A defect pair of a substitutional Ti impurity at the Al site and a substitutional Hf impurity at the Al site in wurtzite AlN (charge -1, spin 3/2, about C1 symmetry, nucleus: Al with 4 N at 1.80 to 1.91 Å, 3.2 Å from the atom with the most spin) was studied in r2SCAN on HSE06 geometries (remark: the ground state is unsure), where its quadrupole coupling eQVzz/h of ²⁷Al equals 4.22 MHz and its net spin on the atom (in its Voronoi cell) equals 0.014 electrons.

Within r2SCAN on HSE06 geometries, F on O's site next to La on Al's site in α-Al2O3 (space group R-3c) (charge 0, spin 1/2, about C1 symmetry, nucleus: Al with 5 O at 1.78 to 2.07 Å, 2.79 Å from the atom with the most spin) (remark: this charge is never the stable one; the sign means little, as η is near 1) is found to have a quadrupole coupling eQVzz/h of ²⁷Al of -4.55 MHz.